Calculated properties

Crystal & Functional & Internuclear separation of the reacting Pt–C bond in the first reactant [Å] & MBO of the reacting Pt–C bond in reactant 1 & Atomic charge of Pt in the first reactant from Hirshfeld population analysis [e] & d(H–Br) of the reacting bond in the second reactant [Å] & Mayer bond index for the H-Br bond that reacts in the second reactant \\
\hline
the gas-phase protolysis Pt(MeCp)(CH3)3 + HBr → Pt(MeCp)(CH3)2Br + CH4 & ωB97X-D3(BJ) & 2.05 & 0.95 & 0.49 & 1.42 & 0.99 \\